## Ag self-diffusion along the Σ5 (210)[001] symmetric tilt grain boundary in fcc Ag
GGA-PBEsol results
remark: the same calculation in r2SCAN missed its lab check
V_Ag migration barrier along [001]: 0.42 eV
self-interstitial migration barrier along [001] (Ag): 0.30 eV